PS2Sc4Si (space group No. 119), (100) face, 10.5 Å film by r²SCAN+rVV10 (remark: doubtful) => mean density of states in a window of roughly ±0.2 eV centred on EF 0.261 states/eV per atom